DFT results

## LaRh₃Al₂ intermetallic (P6/mmm), constrained to the LaAg₃Al₂ lattice
rev-vdW-DF2 results
remark: doubtful
mean density of states in a window of roughly ±0.2 eV centred on EF: 0.779 states/eV per atom

## NbCuRhAl intermetallic (P4mm)
LAK results
mean density of states in a window of roughly ±0.2 eV centred on EF: 0.577 states/eV per atom
average vF: 4.214 10⁵ m/s

## hafnium ruthenium arsenide HfRu₂As₂ (I4/mmm)
HSE06 hybrid DFT results
mean density of states in a window of roughly ±0.2 eV centred on EF: 0.305 states/eV per atom

## barium lanthanum zinc germanide BaLaZn₂Ge₂ (P3̄m1), constrained to the BaLaZn₂Si₂ lattice
LAK results
mean density of states in a window of roughly ±0.2 eV centred on EF: 0.512 states/eV per atom

## SrAlSn (P-6m2)
SCAN results
mean density of states in a window of roughly ±0.2 eV centred on EF: 0.367 states/eV per atom
average vF: 6.731 10⁵ m/s

## CoV2S6 (C2/m)
rev-vdW-DF2 results
mean density of states in a window of roughly ±0.2 eV centred on EF: 0.497 states/eV per atom
spin polarization near the Fermi level: 50.15 %
largest on-site spin moment: 0.443 Bohr magnetons

## cobalt digermanide (CoGe₂) (P6̄2m)
mTASK results
mean density of states in a window of roughly ±0.2 eV centred on EF: 0.427 states/eV per atom
largest on-site spin moment: 1.411 Bohr magnetons

## Ba₂Mg₃Zn intermetallic (R3̄m)
HSE06 hybrid DFT results
mean density of states in a window of roughly ±0.2 eV centred on EF: 0.948 states/eV per atom

## CsCl-type TlY (Pm-3m)
DFT-LDA results
mean density of states in a window of roughly ±0.2 eV centred on EF: 0.675 states/eV per atom
average vF: 3.523 10⁵ m/s

## magnesium zinc selenide Mg₅ZnSe (P4/mmm)
r2SCAN meta-GGA results
mean density of states in a window of roughly ±0.2 eV centred on EF: 0.336 states/eV per atom

## lanthanum cobalt tin silicide LaCo₂SnSi (I4mm), constrained to the LaCo₂SiGe lattice
r2SCAN meta-GGA results
mean density of states in a window of roughly ±0.2 eV centred on EF: 0.522 states/eV per atom

## RuCu (Pmma)
r2SCAN meta-GGA results
remark: doubtful
mean density of states in a window of roughly ±0.2 eV centred on EF: 0.897 states/eV per atom
average vF: 3.135 10⁵ m/s

## alpha′-Ag₃In (Pm3̄m), +2.25% [001]/[110] shear strain
r2SCAN meta-GGA results
mean density of states in a window of roughly ±0.2 eV centred on EF: 0.290 states/eV per atom
average vF: 12.65 10⁵ m/s
shear stress component: 0.371 GPa

## β-wolfram
DFT-LDA results
mean density of states in a window of roughly ±0.2 eV centred on EF: 0.317 states/eV per atom

## magnesium copper germanide Mg₃Cu₃Ge (R3̄m)
LDA (VWN) results
mean density of states in a window of roughly ±0.2 eV centred on EF: 0.335 states/eV per atom

## RuRh₃ intermetallic (Pmmm)
GGA-PBEsol results
mean density of states in a window of roughly ±0.2 eV centred on EF: 1.153 states/eV per atom
Hill-averaged shear modulus GH: 191.7 GPa
polycrystalline Young's modulus (Hill): 476.8 GPa
ν (Hill average): 0.243
longitudinal sound speed in the polycrystalline material: 6.685 km s⁻¹
polycrystalline shear wave velocity: 3.893 km s⁻¹